At the r²SCAN+rVV10 level, LiW2O4I2Br3 [P-1] shows a formation energy of -1.47 eV atom⁻¹.
According to r2SCAN meta-GGA, MgBeSiO(BO₃)₂ [R3] has a formation energy of -2.79 eV atom⁻¹.
According to rev-vdW-DF2, GeSe₂ [R3̄m] has a formation energy of -0.12 eV atom⁻¹. Experiment gives GeSe2 (phase not stated) a formation enthalpy of -93.2 kJ/mol (298.15 K).
At the r2SCAN meta-GGA level, Cs2TiMo3O12 [C2] shows a formation energy of -2.38 eV atom⁻¹.
At the r2SCAN meta-GGA level, TiNb5InSb [Pmm2] shows a formation energy of -0.21 eV atom⁻¹.
According to r2SCAN meta-GGA, RbBaSb [Pnma] has a formation energy of -0.92 eV atom⁻¹.
According to r²SCAN+rVV10, Sc₃IrO₆ [R3̄] has a formation energy of -3.08 eV atom⁻¹.
At the r²SCAN+rVV10 level, Ga₂Te₅ [I4/m] shows a formation energy of -0.29 eV atom⁻¹.
According to HSE06 hybrid DFT, ZnBeSi2N4 [Pc] has a formation energy of -1.04 eV atom⁻¹.
At the r2SCAN meta-GGA level, WRuB₄ [P6̄m2] shows a formation energy of -0.31 eV atom⁻¹.
According to r2SCAN meta-GGA, KHg₂AlTe₄ [C222₁] has a formation energy of -0.54 eV atom⁻¹.
At the HSE06 hybrid DFT level, Zn3In2MoO9 [Cmcm] shows a formation energy of -1.59 eV atom⁻¹.
At the r2SCAN meta-GGA level, KCuCrO4F [Pna21] shows a formation energy of -1.85 eV atom⁻¹.
According to r2SCAN meta-GGA, In₅SnO₆(OH)₆ [P1] has a formation energy of -1.52 eV atom⁻¹.
At the r2SCAN meta-GGA level, TlTaO₂F₂ [P2₁/c] shows a formation energy of -2.85 eV atom⁻¹.
At the r2SCAN meta-GGA level, Mg3Al4C4S [P63/mmc] shows a formation energy of -0.41 eV atom⁻¹.